[r2SCAN meta-GGA] Ti2Ta5V2Ge3C6 (space group P63/mmc, no. 194): bulk modulus = 221 GPa
[DFT (PBEsol)] Mg2Pd5P2 (space group P4/mmm): bulk modulus = 146 GPa
[r2SCAN meta-GGA] W7C3 (space group P63): bulk modulus = 349 GPa
[r2SCAN meta-GGA] CaCdHf2O6 (space group Pmc21, no. 26): bulk modulus = 179 GPa